Q: What does HSE06 give for the (010) surface of YWN3 (space group Ama2) (ending in N over W, from the bulk band edges)?
A: The E_vac − E_VBM is 6.2 eV.

Q: What does r2SCAN give for SrGe7P12(10-11) surface (space group R-3, no. 148) (outermost layer Sr, subsurface Ge, from the bulk band edges)?
A: The E_vac − E_VBM is 3.8 eV.

Task: estimate the r2SCAN result for the (11-26) surface of Li7NbO6 (space group R3) (ending in 2 O over Li4NbO, from the bulk band edges).
Answer: E_vac − E_VBM 5.4 eV

Task: estimate the r2SCAN result for Ti2Pt2AlSb(112) surface (space group I-42d, no. 122) (outermost layer 2 Ti, subsurface Pt, from the bulk band edges).
Answer: E_vac − E_VBM 3.8 eV